Computed values

An Er-for-Ge substitution in zincblende GeSi was studied in DD-RSH-CAM (remark: not converged with the cell's size; a charge may not be stable; this method missed its lab check; 4f levels left out), where its (0/+1) defect level above the top of the valence band equals 0.12 eV, its (0/+1) defect level below the bottom of the conduction band equals 0.88 eV, its (−1/0) defect level above the top of the valence band equals 0.23 eV and its (−1/0) defect level below the bottom of the conduction band equals 0.77 eV.